Compound; Space group; Case; Method; Defect formation energy [eV]
Pb6SSe3Te2; P3m1; neutral antisite sulfur on the selenium sublattice (site 1 of 3), 48-atom simulation cell, with respect to the elemental phases; LDA; -0.13
Ag2Ba2CS; P-6m2; neutral lithium interstitial defect, 24-atom simulation cell, with respect to the elemental phases; MACE-MPA-0 (machine-learned potential); 0.91
indium nitride; F-43m; neutral vacant nitrogen site, 32-atom simulation cell, In-rich chemical potentials; MACE-MPA-0 (machine-learned potential); 1.27
YInV2O8; I-4; neutral V vacancy (site 1 of 2), 24-atom cell, from the pure elements; PBEsol; 15.32